DFT results

Crystal & Space group & System & Method & Remark & Result \\
\hline
SnBr4 & P-43m & - & r²SCAN+D3(BJ) & without LO-TO splitting & highest phonon wavenumber at q = 0 (without LO–TO splitting) 265 1/cm \\
MgInGa$_4$O$_8$ & F$\bar{4}$3m & - & HSE06 & - & ΔE$_f$ -1.88 eV/atom \\
GaAl$_5$SbAs$_5$ & P3m1 & biaxial ε$_∥$ = -4.5%, (0001) plane & GFN1-xTB (tight binding) & - & strain energy E$_s$ 42.45 meV atom⁻¹; average of the two in-plane principal stresses (tension taken as positive) -6.978 GPa \\
Cs$_3$Br$_2$I & P$\bar{3}$m1 & - & rSCAN & doubtful: it includes the strain energy of another functional's geometry & ΔE$_f$ -2.00 eV/atom \\